Relaxed structures from a DFT study of the reaction NiCl2* → NiCl* + Cl* on Ni/Si-terminated NiSi(111) precovered with 6.9 Cl per nm²

They can include metastable forms and reference structures, such as a clean host or a free molecule. Learned potentials proposed many of the starting structures, and made any amorphous part.

A slab (Cl8Ni42Si48), relaxed in rev-vdW-DF2 with the first 51 atoms held:
98
Lattice="12.2077 0 0 -3.6401 9.4845 0 0 0 25" pbc="T T F"
Si 10.925 0.632 6
Si 5.643 3.794 6
Si 0.36 6.955 6
Ni 10.224 2.833 6.214
Ni 4.942 5.995 6.214
Ni -0.341 9.156 6.214
Si 5.426 0.475 6.349
Si 0.144 3.637 6.349
Si 7.069 6.798 6.349
Si 1.746 1.488 6.425
Si 8.671 4.65 6.425
Si 3.389 7.811 6.425
Ni 3.874 2.291 6.56
Ni -1.409 5.453 6.56
Ni 5.516 8.614 6.56
Si 8.455 1.331 6.774
Si 3.172 4.492 6.774
Si -2.11 7.654 6.774
Ni 6.365 2.25 7.511
Ni 1.083 5.412 7.511
Ni 8.008 8.573 7.511
Ni -0.119 1.743 7.78
Ni 6.806 4.905 7.78
Ni 1.523 8.066 7.78
Si 9.998 2.662 8.517
Si 4.716 5.824 8.517
Si -0.567 8.985 8.517
Ni 2.372 1.702 8.731
Ni 9.297 4.863 8.731
Ni 4.015 8.025 8.731
Si 6.102 0.357 8.942
Si 4.499 2.505 8.866
Si 0.82 3.518 8.942
Si -0.783 5.667 8.866
Si 7.745 6.68 8.942
Si 6.142 8.828 8.866
Ni 8.229 1.16 9.077
Ni 2.947 4.321 9.077
Ni -2.336 7.483 9.077
Si 0.603 0.2 9.291
Si 7.528 3.361 9.291
Si 2.246 6.522 9.291
Ni 10.721 1.119 10.028
Ni 5.438 4.28 10.028
Ni 0.156 7.441 10.028
Ni 4.236 0.612 10.296
Ni -1.046 3.773 10.296
Ni 5.879 6.934 10.296
Si 2.147 1.531 11.033
Si 9.072 4.692 11.033
Si 3.789 7.854 11.033
Ni 6.7 0.587 11.226
Ni 1.415 3.747 11.275
Ni 8.347 6.896 11.307
Si 8.833 1.345 11.395
Si 5.12 2.397 11.435
Si 3.56 4.536 11.404
Si -0.093 5.569 11.371
Si -1.703 7.672 11.407
Si 6.807 8.717 11.361
Ni 7.289 3.154 11.5
Ni 0.427 0.023 11.614
Ni 2.055 6.369 11.591
Si -0.29 2.199 11.735
Si 6.589 5.362 11.81
Si 1.315 8.562 11.789
Ni 9.747 3.071 12.593
Ni 4.48 6.293 12.699
Ni -0.822 9.44 12.664
Ni -1.937 5.714 12.805
Ni 4.962 8.948 12.836
Ni 3.252 2.618 12.904
Ni 0.505 5.653 13.546
Ni 7.435 8.743 13.493
Si 6.597 0.3 13.585
Ni 5.813 2.482 13.56
Si 8.259 6.544 13.678
Si 7.875 3.366 13.785
Ni -0.206 1.696 13.899
Si -0.801 3.912 13.859
Ni 1.149 8.152 13.936
Si 9.714 1.13 13.989
Si 4.252 4.322 14.013
Ni 6.436 5.082 14.043
Si 2.596 6.238 14.009
Si -2.649 9.03 14.013
Si 4.234 0.944 14.248
Si 1.661 3.728 14.26
Si -1.019 7.243 14.319
Si 5.86 7.351 14.278
Cl 0.665 0.664 15.861
Cl 2.384 7.34 15.878
Cl 9.342 1.515 16.035
Cl 5.036 4.41 16.036
Cl 4.026 0.972 16.317
Cl 5.719 7.633 16.329
Cl 1.652 3.732 16.378
Cl -1.277 6.903 16.389
